| crystal | symmetry | system | method | remark | result |
|---|---|---|---|---|---|
| Al2PSb | I-42d | (110) surface, 4.1 Å film | HSE | - | electron affinity 3.51 eV |
| MnK4Br6 | #167 | neutral K vacancy (V(K)) (8-fold site), supercell of 44 atoms | r²SCAN+rVV10 | - | net spin moment of the cell 19 μB; largest spin moment on one atom 4.487 μB |
| HfNb3C2N2 | Cm | neutral C-on-N antisite (next to 2 Hf and 4 Nb), 32-atom cell, from the pure elements | HSE | doubtful: it includes the strain energy of another functional's geometry | formation energy 1.43 eV |
| Hf3Ta2S3Se7 | P3m1 | As substituting for S (site 2 of 3), 1 in 9 | HSE06+D3(BJ) | doubtful: it includes the strain energy of another functional's geometry | substitution energy 2.80 eV |
| SrMg6Al2 | P4/mmm | Y substituting for Sr, 1 in 4 | r²SCAN | - | density of states within about 0.4 eV of the Fermi level 0.381 states/eV per atom |
| Zn2AuRu | #123 | neutral Ru-on-Au antisite (Ru(Au)), supercell size: 32 atoms, reference: pure elements | optB88-vdW | doubtful: it includes the strain energy of another functional's geometry | formation energy 1.52 eV |
| AgTl2CrCl6 | C2/m | - | SCAN0 | - | theoretical widest gap near the Fermi level 4.121 eV; theoretical gap between filled and empty levels 4.121 eV; largest spin moment on one atom 3.000 μB |
| Be2Si2PAs3 | C2 | Ge substituting for As (site 1 of 2), 16.7% Ge | r²SCAN+D3(BJ) | - | theoretical widest gap near the Fermi level 0.617 eV; theoretical gap between filled and empty levels 0.000 eV |
| Ru2PtAl3 | P4/mmm | (101) surface, 8.6 Å film | PET-OMat-S (machine-learned potential) | - | surface energy 2.29 J/m² |
| Ca2ScCu9 | C2/m | - | r²SCAN+D3(BJ)-ATM | - | density of states within about 0.4 eV of the Fermi level 0.511 states/eV per atom |
| hexagonal Sb2Te | #164 | Nb dopant on a Sb site (Nb(Sb)) (site 3 of 3), 1 out of 24 | OFR2 | doubtful: it includes the strain energy of another functional's geometry | substitution energy 2.03 eV |
| Au5Ta | #123 | (110) surface, film thickness 8.2 Å | LDA | - | density of states within about 0.2 eV of the Fermi level 0.605 states/eV per atom |